Compound & Symmetry & Theory & net magnetization [μB/atom] \\
\hline
lithium orthoplumbate & P-43m & r2SCANh & 0.00 \\
AlSiSe3 & P-31m & r2SCAN+rVV10 & 0.00 \\